First-principles data

According to optB86b-vdW, Au$_{3}$BaSi (I4mm) has an electronic density of states near the Fermi level (within about 0.2 eV) of 0.434 states/eV per atom. According to r²SCAN, NbWAu2 (Pmmm) has an electronic density of states near the Fermi level (within about 0.2 eV) of 0.801 states/eV per atom, a ⟨v$_{F}$⟩ of 4.710 10⁵ m/s, a free-carrier plasma energy averaged over all directions of 6.297 eV and a directionally averaged resistivity–mean free path product of 7.572 10⁻¹⁶ Ω m².